## Cu2CdGeTe3S (Cm), (130) surface, against: water
HSE06, as a correction to r2SCAN+rVV10 results
ionization energy (HSE06): 5.06 eV
electron affinity (EA) from the HSE06 hybrid functional: 4.15 eV